First-principles data

At the vdW-DF level, IrTeBr (P3m1) shows a bulk modulus of 28 GPa.

According to r²SCAN, Ta3MoC4 (R-3m) has a bulk modulus of 339 GPa.

According to PET-MAD-S 1.6 (machine-learned potential), Na2LaYS4 (I-4m2) has a bulk modulus of 51 GPa.

At the MACE-MPA-0 (machine-learned potential) level, Ti2FeCu (P4/mmm) shows a bulk modulus of 130 GPa.

According to PET-MAD-S 1.6 (machine-learned potential), InAlPSb (P-4m2) has a bulk modulus of 58 GPa.

At the r²SCAN level, Fe7Ni2 (P-3m1) shows a bulk modulus of 181 GPa.

According to GGA-PBEsol, ScPbIO6 (P312) (with the lattice vectors of GaPbIO6) has a bulk modulus of 119 GPa.

According to PET-MAD-S 1.6 (machine-learned potential), CaLaIr3Rh (R-3m) has a bulk modulus of 155 GPa.